r2SCAN run on amorphous Ga-Zn oxide (Ga:Zn = 2:1), Ga atom (bonded to 4 O; 2.64 Å from the defect) at an O vacancy with one H 2.2 Å away (charge -1; as H on metal; the missing O was bonded to 2 Ga and 1 Zn; the metals nearest to the vacant site are Ga at 1.2 Å, Zn at 1.9 Å, Ga at 2.4 Å, Ga at 2.7 Å and Zn at 3.1 Å) (remark: such values missed their lab check; a learned potential made the glass; metals trap two of the electrons) finished: ⁷¹Ga quadrupolar coupling constant C_Q = 12.6 MHz, quadrupole asymmetry parameter η = 0.32
LAK on r²SCAN geometries run on amorphous Ga-Zn oxide (Ga:Zn = 5:1), Ga atom (neighbours O at 1.81, 1.85 and 1.85 Å; H at 1.62 Å; nearest metal Ga at 3.09 Å; 1.62 Å from the defect) at an O vacancy holding two H (charge 0; as two H on metals; the missing O was bonded to 3 Ga; nearest metals Ga at 1.8 Å, Ga at 2.1 Å, Ga at 2.2 Å, Ga at 3.1 Å and Zn at 3.4 Å) (remark: such values missed their lab check; a learned potential made the glass) finished: ⁷¹Ga quadrupolar coupling constant C_Q = -9.9 MHz, quadrupole asymmetry parameter η = 0.73
r²SCAN with semicore states run on amorphous oxide with a metal composition of In:Ga:Zn = 2:3:1, Ga atom (bonded to 4 O at 1.78 to 1.86 Å), defect-free, quenched sample 8 (remark: such values missed their lab check; a learned potential made the glass) finished: ⁷¹Ga quadrupolar coupling constant C_Q = 21.2 MHz
LAK on r²SCAN geometries run on amorphous oxide with a metal composition of In:Ga:Zn = 3:2:1, Ga atom (bonded to 5 O; 3.55 Å from the defect) at interstitial H (charge -1; as H on metal; nearest metals Zn at 1.7 Å, Zn at 1.8 Å, Ga at 3.1 Å, Zn at 3.1 Å and Ga at 3.2 Å) (remark: such values missed their lab check; a learned potential made the glass; usually not the lowest form at this charge) finished: ⁷¹Ga quadrupolar coupling constant C_Q = -6.2 MHz
HSE06 on r²SCAN geometries run on amorphous Ga2O3, Ga atom (bonded to 5 O; 2.65 Å from the defect) at interstitial H (charge +1; as a hydroxyl; nearest metals Ga at 2.4 Å, Ga at 2.7 Å, Ga at 3.1 Å, Ga at 3.3 Å and Ga at 3.3 Å) (remark: such values missed their lab check; a learned potential made the glass) finished: ⁷¹Ga quadrupolar coupling constant C_Q = -21.0 MHz
LAK on r²SCAN geometries run on non-crystalline In-Ga oxide of metal composition In:Ga = 1:2, Ga atom (bonded to 4 O; 3.97 Å from the defect) at interstitial H (charge -1; as a hydroxyl; nearest metals Ga at 2.3 Å, Ga at 2.5 Å, In at 2.5 Å, Ga at 2.9 Å and In at 3.0 Å) (remark: such values missed their lab check; a learned potential made the glass; metals trap two of the electrons, and in HSE06 such forms are almost never as stable as charge +1; includes a lasting rearrangement of the glass) finished: ⁷¹Ga quadrupolar coupling constant C_Q = 14.4 MHz
r²SCAN with semicore states run on non-crystalline In-Ga oxide of metal composition In:Ga = 1:5, Ga atom (bonded to 4 O at 1.82 to 1.91 Å), defect-free, quenched sample 4 (remark: such values missed their lab check; a learned potential made the glass; the sign means little, as η is near 1) finished: ⁷¹Ga quadrupolar coupling constant C_Q = 24.7 MHz
LAK on r²SCAN geometries run on amorphous oxide with a metal composition of In:Ga:Zn = 1:4:1, Ga atom (bonded to 4 O at 1.82 to 1.88 Å) (the 2nd highest in coupling of 3 such), defect-free, quenched sample 4 (remark: such values missed their lab check; a learned potential made the glass) finished: ⁷¹Ga quadrupolar coupling constant C_Q = 16.3 MHz
LAK on r²SCAN geometries run on amorphous oxide with a metal composition of In:Ga:Zn = 3:1:1, Ga atom (bonded to 4 O; 2.77 Å from the defect) at interstitial H (charge -1; as H on metal; nearest metals In at 1.9 Å, In at 2.2 Å, Ga at 2.8 Å, Zn at 2.9 Å and In at 2.9 Å) (remark: such values missed their lab check; a learned potential made the glass; usually not the lowest form at this charge; the sign means little, as η is near 1) finished: ⁷¹Ga quadrupolar coupling constant C_Q = -17.0 MHz